DFT results

AlCuHg₂Te₄ (#31)
functional: r2SCAN+rVV10
volume: 30.6 Å³ per atom

K₂Pt₂Sn (#15)
functional: r2SCAN+rVV10
volume: 26.2 Å³ per atom